bare Cu(111), tetrakis(tert-butoxo)hafnium adsorbed on a full inhibitor layer of pyridine (bound by pyridine → C5H4N* + ½ H2; 4.7 per nm²), less one molecule per cell,, 1.48 nm² cell by r2SCAN+rVV10 => shortest hafnium–hydrogen distance, from the molecule to an inhibitor 3.22 Å, z-position of the precursor Hf relative to the top heavy atom of the undisturbed layer 3.2 Å, total Bader charge of the adsorbed molecule -0.01 e
body-centered cubic molybdenum, Cr_{Mo} center by DFT-r2SCAN (remark: the same calculation in PBEsol missed its lab check) => isotropic elastic dipole (positive for lattice expansion) -5.9 eV
Gd-Ta co-doped m-HfO2 (P21/c), 6.25 cat% Gd and 6.25 cat% Ta, stress-free, one quasi-random Hf28Gd2Ta2O64 cell by DFT-HSE06 (remark: not checked against measurements; 4f levels left out) => calculated energy band gap (counting any defect levels) 5.24 eV
CH3CH(CH3)OH* dissociation to CH3CH(CH3)O* + H* on the TiN(100) surface exposing both N and Ti by RPBE//rev-vdW-DF2 => energy barrier for the surface reaction from the adsorbed initial state 0.48 eV, ETS − E(gas-phase reactant) 0.40 eV
elementary step CH3CH2CH* + * → CH3CH2C* + H* on Al3Ta(110) with Al termination by harmonic transition-state theory on RPBE//rev-vdW-DF2 => base-10 logarithm of the forward reaction rate constant in s⁻¹ at 200 °C 3.2, base-10 logarithm of the forward reaction rate constant in s⁻¹ at 300 °C 4.9, base-10 logarithm of the forward reaction rate constant in s⁻¹ at 400 °C 6.2, common logarithm of the rate constant of the back reaction in s⁻¹ per site, at 300 °C and unit coverages 10.4
amorphous In-Ga-Zn oxide (In:Ga:Zn = 1:3:6), Zn atom (bonded to 4 O at 1.89 to 2.04 Å), defect-free, quenched sample 2 by r2SCAN with semicore states (remark: such values missed their lab check; a learned potential made the glass) => ⁶⁷Zn quadrupolar coupling constant C_Q 18.2 MHz
the sublimation Cu4(C3F5O2)4(s) → Cu4(C3F5O2)4(g) (C3F5O2 has SMILES O=C([O-])C(F)(F)C(F)(F)F), molecular crystal, space group P-1, 2 formula units per primitive cell, an ordered model of a disordered crystal by PBE0-D4//rev-vdW-DF2 (remark: the same calculation in rev-vdW-DF2 missed its lab check on differences between like compounds; the crystal's bond lengths may be wrong, to judge by measurements) => electronic sublimation energy (no vibrational corrections) 151.3 kJ/mol, subl. enthalpy (298 K) 147.6 kJ/mol, van der Waals (D4) contribution to the static-lattice sublimation energy 174.7 kJ/mol
bare W(110), reaction Hf(NEtMe)4 → C12H31HfN4* + H* (by C-H scission; Hf(NEtMe)4 = tetrakis(ethylmethylamido)hafnium) at a full inhibitor layer of (dimethylamino)trimethylsilane (bound by SiMe3(NMe2) → SiC5H14N* + ½ H2; 2.0 per nm²), 1.48 nm² cell, gas at 10 Pa by transition-state theory on optB88-vdW//r2SCAN+rVV10 (remark: not checked against measurements; its electronic state is in doubt; the inhibitors move aside, over an unknown barrier; with estimated vibrations) => Arrhenius Ea of the reaction from the adsorbed state at 250 °C 1.21 eV, log10 of the first-order rate constant for reaction of the adsorbed species, in s⁻¹, at 250 °C -2.2
neutral Ca atom interacting with a neutral Ga atom in vacuum, lowest electronic state found, classical scattering by the repulsive part of the potential, by centre-of-mass energy by scalar-relativistic CCSD(T) (remark: not checked against measurements) => transport cross-section σtr at E = 100 eV 3.73 Å², transport cross-section σtr at E = 300 eV 2.12 Å², transport cross-section σtr at E = 1000 eV 1.06 Å², transport cross-section σtr at E = 3000 eV 0.532 Å²
amorphous InGaZnO4 with a low mass density of 5.53 g cm⁻³, O atom (neighbours Ga at 1.83 Å (which has 4 O), In at 2.13 Å (5 O), In at 2.13 Å (5 O)), defect-free, quenched sample 4 by LAK ΔSCF on r2SCAN geometries (remark: not checked against measurements; a learned potential made the glass) => O 1s BE shift vs. mean O BE of the defect-free film -0.35 eV
clean (010) face of orthorhombic NiSi (Pnma, shortest axis b), O atom (bonded to C, and to Si of the surface) of intact adsorbed COS, coverage 0.89 per nm² by r2SCAN on r2SCAN+rVV10 geometries (remark: the thin slab distorts; the surface is metastable, as it has a lower form) => Bader effective charge of oxygen in the ground state -1.34 e, Bader charge of O with the core hole (hole charge included) -0.84 e, extra electrons in the adsorbate's Bader volumes with the core hole relative to the ground state (overestimate of charge transfer) 0.76
the reactant complex of the gas-phase reaction Si(CH3)2(N(CH3)2)2 + cyclo[NHSiH2NHSiH2] → Si(CH3)2(N(CH3)2)(NHSiH2NHSiH2N(CH3)2), singlet; second reactant: a molecular model of a silazane ring of two Si; surface modeled: silicon nitride by PW6B95-D3(BJ)//ωB97X-D3(BJ) (remark: not checked against measurements; a structure keeps a stray imaginary mode) => enthalpy relative to the separated reactants at 298 K -26.9 kJ/mol
the Σ17 (334)[1-10] symmetric tilt grain boundary in fcc Au by DFT-PBEsol (remark: not checked against measurements; a lower structure may exist; the work of separation may be too high; may depend on the cell's size) => work of separation, W_sep 1.81 J m⁻²
the aqueous cleavage of the Si-O bond of Si(OSiH3)3-OH (a cluster model of SiO2) by H3PO4, 3 further explicit waters, etchant at 1 mol/L, associative path by PBE0-D3(BJ)/SMD//B3LYP-D4 (remark: this method missed its lab check) => activation free energy at 25 °C (largest rise from the reactants or any earlier minimum) 64.2 kJ/mol, lg(k/s⁻¹) per bond from Eyring theory at 25 °C and c(etchant) = 1 mol/L 1.5
Y-doped wurtzite Al0.75Sc0.25N with Y on 16.7% of cation sites, (0001) film at -1% biaxial strain, one quasi-random Al28Sc12Y8N48 cell, single domain by DFT (LDA) (remark: the same calculation in r2SCAN+rVV10 missed its lab check) => piezoelectric charge constant d33,f of a clamped film, perpendicular to the film plane 13.19 pm/V
amorphous 5:1:6 indium-gallium-zinc oxide, O atom (bonded to 3 In and 1 Zn; to 2 In and 2 Zn without the defect; 3.80 Å from the defect) at interstitial H (charge -1; as a hydroxyl; nearest metals Zn at 2.4 Å, In at 2.6 Å, In at 2.8 Å, In at 2.9 Å and In at 3.1 Å) by DFT-r2SCAN (remark: not checked against measurements; a learned potential made the glass; metals trap two of the electrons, and in HSE06 such forms are almost never as stable as charge +1; includes a lasting rearrangement of the glass; without the cell's charged background, about 0.2 eV higher per unit of positive charge; with the core hole its sign may differ) => initial-state O 1s binding energy relative to the average for oxygen in the defect-free film -0.54 eV, change in the atom's initial-state O 1s binding energy on introducing the defect -0.81 eV